DFT results

We ran r2SCAN+D4 on a neutral In monovacancy (V_In) in In2STe2 (Cm) (35-atom supercell) and found that its total magnetic moment per cell is 1 μ_B and its maximum spin magnetic moment on a single atom is 0.285 μ_B.
When a Zn atom occupying a Ga lattice site (Zn_Ga) (next to 2 As and 2 Bi) in Ga4As3Bi (C2) (1 of 24 replaced) is calculated with GGA-PBEsol (remark: doubtful), the total magnetic moment per cell is 0.208 μ_B and the maximum spin magnetic moment on a single atom is 0.022 μ_B.
When a neutral Cu interstitial (Cu_i) in CsNbP2O8 (C2/m) (36-atom supercell) is calculated with LDA+U (remark: doubtful), the total magnetic moment per cell is 0.000 μ_B and the maximum spin magnetic moment on a single atom is 0.000 μ_B.
When a Hf atom occupying a Gd lattice site (Hf_Gd) in pyrochlore Gd2Ti2O7 (1 of 8 replaced) is calculated with vdW-DF2, the total magnetic moment per cell is 48 μ_B and the maximum spin magnetic moment on a single atom is 6.726 μ_B.
We ran r2SCAN+D3(BJ) on Au substituting for Be in orthorhombic BeSiN2 (Pna21) (1 in 8) and found that its total magnetic moment per cell is 1 μ_B and its maximum spin magnetic moment on a single atom is 0.339 μ_B.
When a neutral O vacancy (site 5 of 5) in SrFe12O19 (P63/mmc) (64-atom cell) is calculated with HSE (remark: doubtful: the run may have ended in a false, metastable or unconverged electronic or spin state), the total magnetic moment per cell is 114 μ_B and the maximum spin magnetic moment on a single atom is 4.205 μ_B.
We ran GGA-PBEsol on a Sr atom occupying a Ti lattice site (Sr_Ti) in rhombohedral BaTiO3 (R3m) (1 of 7 replaced) and found that its total magnetic moment per cell is 1.997 μ_B and its maximum spin magnetic moment on a single atom is 0.139 μ_B.
We ran GGA-PBEsol on a neutral O monovacancy (V_O) (3-fold site) in Li2NiCuO4 (P2/m) (32-atom supercell) (remark: doubtful) and found that its total magnetic moment per cell is 1.359 μ_B.
When a neutral Hg-on-S antisite in Cd2HgSTe2 (I-4m2) (30-atom cell) is calculated with GGA-PBEsol, the total magnetic moment per cell is 0.091 μ_B and the maximum spin magnetic moment on a single atom is 0.008 μ_B.
When a Cu atom occupying a Cd lattice site (Cu_Cd) (site 3 of 4) in Cd4HgZnSe6 (P3m1) (1 of 16 replaced) is calculated with LDA (remark: doubtful), the total magnetic moment per cell is 0.470 μ_B and the maximum spin magnetic moment on a single atom is 0.123 μ_B.
We ran GGA-PBEsol on a neutral Ga-on-As antisite (Ga_As) in ordered Ga0.75Al0.25P0.5As0.5 (Cmm2) (32-atom supercell) (remark: doubtful: the moment doesn't fit the electron count, so bands are partly filled on this k-mesh) and found that its total magnetic moment per cell is 0.876 μ_B and its maximum spin magnetic moment on a single atom is 0.123 μ_B.
We ran OFR2 on a neutral Al vacancy (next to 8 Co) in Co3NiAl4 (P4/mmm) (32-atom cell) (remark: doubtful) and found that its total magnetic moment per cell is 0.963 μ_B.
When a Ga atom occupying a Nb lattice site (Ga_Nb) in wolframite-type ScNbO4 (1 of 4 replaced) is calculated with revTPSS, the total magnetic moment per cell is 2 μ_B and the maximum spin magnetic moment on a single atom is 0.610 μ_B.
We ran LDA on a neutral Al-on-Cr antisite (Al_Cr) (site 2 of 2) in ScCr2AlS6 (R3) (30-atom supercell) and found that its total magnetic moment per cell is 15 μ_B and its maximum spin magnetic moment on a single atom is 2.664 μ_B.
When a Bi atom occupying a Mg lattice site (Bi_Mg) in geikielite (MgTiO3) (R-3) (1 of 8 replaced) is calculated with MVS, the total magnetic moment per cell is 0.995 μ_B and the maximum spin magnetic moment on a single atom is 0.450 μ_B.
We ran r²SCAN on a neutral Ge monovacancy (V_Ge) in YScGe2O7 (C2) (33-atom supercell) and found that its total magnetic moment per cell is 4 μ_B and its maximum spin magnetic moment on a single atom is 1.066 μ_B.
When a Bi atom occupying a Mg lattice site (Bi_Mg) in MgTe (F-43m) (1 of 16 replaced) is calculated with r²SCAN, the total magnetic moment per cell is 1 μ_B and the maximum spin magnetic moment on a single atom is 0.368 μ_B.
We ran r²SCAN on a neutral Sc monovacancy (V_Sc) (site 1 of 2) in ordered Sc0.8In0.2N (R-3m) (30-atom supercell) (remark: doubtful: the moment doesn't fit the electron count, so bands are partly filled on this k-mesh) and found that its total magnetic moment per cell is 2.177 μ_B and its maximum spin magnetic moment on a single atom is 0.215 μ_B.
When Sn substituting for Bi in BiFeO3 (R-3) (1 in 8) is calculated with vdW-DF-cx, the total magnetic moment per cell is 1 μ_B and the maximum spin magnetic moment on a single atom is 3.740 μ_B.
We ran r²SCAN on O substituting for F (site 1 of 3) in Cs3YF6 (P-1) (1 in 18) and found that its total magnetic moment per cell is 1 μ_B and its maximum spin magnetic moment on a single atom is 0.737 μ_B.
When a Se atom occupying a Cl lattice site (Se_Cl) in SrH12O6Cl2 (P321) (1 of 4 replaced) is calculated with TASK, the total magnetic moment per cell is 0.996 μ_B and the maximum spin magnetic moment on a single atom is 0.567 μ_B.
When a neutral O monovacancy (V_O) (next to 2 Fe and 2 Ti) in ferrous pseudobrookite (FeTi2O5) (48-atom supercell) is calculated with r2SCAN+rVV10, the total magnetic moment per cell is 22 μ_B and the maximum spin magnetic moment on a single atom is 3.547 μ_B.
When a Cd atom occupying a Lu lattice site (Cd_Lu) in pyrochlore Lu2Sn2O7 (1 of 8 replaced) is calculated with r²SCAN (remark: doubtful: the moment doesn't fit the electron count, so bands are partly filled on this k-mesh), the total magnetic moment per cell is 0.706 μ_B and the maximum spin magnetic moment on a single atom is 0.056 μ_B.
When a S atom occupying a C lattice site (S_C) (site 6 of 7) in 21R-SiC (4.76% S doping) is calculated with PBEsol+D3(BJ) (remark: doubtful: the cell isn't fully relaxed), the total magnetic moment per cell is 0.250 μ_B and the maximum spin magnetic moment on a single atom is 0.016 μ_B.
When a Te atom occupying a Mg lattice site (Te_Mg) (site 2 of 2) in Mg3V2O8 (Cmce) (1 of 6 replaced) is calculated with r²SCAN, the total magnetic moment per cell is 2 μ_B and the maximum spin magnetic moment on a single atom is 0.763 μ_B.
When a Cd atom occupying an Ag lattice site (Cd_Ag) in AgNCO (R-3) (8.33% Cd doping) is calculated with GGA-PBEsol (remark: doubtful: the cell isn't fully relaxed), the total magnetic moment per cell is 1 μ_B and the maximum spin magnetic moment on a single atom is 0.170 μ_B.
When a Be atom occupying a Si lattice site (Be_Si) in alpha-cristobalite SiO2 (P41212) (1 of 8 replaced) is calculated with r²SCAN, the total magnetic moment per cell is 2 μ_B and the maximum spin magnetic moment on a single atom is 0.414 μ_B.
We ran GGA-PBEsol on a Cr atom occupying a vanadium lattice site (Cr_V) in a sheet of HfZrVS6 (1 of 4 replaced) and found that its total magnetic moment per cell is 5.033 μ_B and its maximum spin magnetic moment on a single atom is 2.473 μ_B.
We ran HSE on a neutral Ni monovacancy (V_Ni) (site 1 of 3) in CrRh2Ni5 (Pbam) (32-atom supercell) (remark: doubtful: the cells may be in different spin or electronic states, so their differences needn't come from the stated change) and found that its total magnetic moment per cell is 34.26 μ_B.
When a Ta atom occupying a Hf lattice site (Ta_Hf) in HfCoAl2 (P4/mmm) (1 of 8 replaced) is calculated with optB86b-vdW (remark: doubtful), the total magnetic moment per cell is 3.065 μ_B.
We ran HSE on a Nb atom occupying a Pt lattice site (Nb_Pt) in Ba4PtO6 (R-3c) (1 of 4 replaced) and found that its total magnetic moment per cell is 1 μ_B and its maximum spin magnetic moment on a single atom is 0.288 μ_B.
We ran TASK on a neutral La monovacancy (V_La) (site 3 of 4) in La2BiO5 (C2) (32-atom supercell) and found that its total magnetic moment per cell is 1.001 μ_B and its maximum spin magnetic moment on a single atom is 0.506 μ_B.